First-principles data

| formula | symmetry | method | offset of the lowest direct gap above the band gap computed with DD-r²SCANH [eV] |
|---|---|---|---|
| tetragonal NaCuSe (sodium copper selenide) | P4/nmm | DD-r²SCANH with spin-orbit coupling | 0.00 |
| vacancy-ordered double perovskite Rb2PdCl6 | Fm-3m | DD-r²SCANH with spin-orbit coupling | 0.05 |
| KF | Pm-3m | DD-r²SCANH | 0.02 |
| RbBiP2O7 | Cm | DD-r²SCANH with spin-orbit coupling | 0.35 |
| NaBa2ReO6 | Fm-3m | DD-r²SCANH with spin-orbit coupling | 0.05 |
| tetragonal Sr2PtH4 (strontium platinum hydride) | I4/mmm | DD-r²SCANH with spin-orbit coupling | 0.31 |
| BaPbHgF6 | Imm2 | DD-r²SCANH with spin-orbit coupling | 0.53 |
| orthorhombic NaBa2BiH2 (sodium barium bismuth hydride) | Pnma | DD-r²SCANH with spin-orbit coupling | 0.06 |
| tetragonal KLiMgTe2 (potassium lithium magnesium telluride) | I-4m2 | DD-r²SCANH with spin-orbit coupling | 0.08 |
| orthorhombic BeBO2F | Pna21 | DD-r²SCANH | 0.00 |
| TlBa2NbO6 | C2/m | DD-r²SCANH with spin-orbit coupling | 0.28 |
| tetragonal MgIn2F4 (magnesium indium fluoride) | I4/mmm | DD-r²SCANH with spin-orbit coupling | 0.07 |
| orthorhombic bismuth thiobromide (BiSBr) | Pnma | DD-r²SCANH with spin-orbit coupling | 0.05 |
| Sr3Lu8O15 | Cm | DD-r²SCANH with spin-orbit coupling | 0.09 |
| rhombohedral ordered Na0.8Li0.2F | R-3m | DD-r²SCANH | 0.00 |
| rhombohedral Rb3Au3Sb2 (rubidium gold antimonide) | R-3m | DD-r²SCANH with spin-orbit coupling | 0.18 |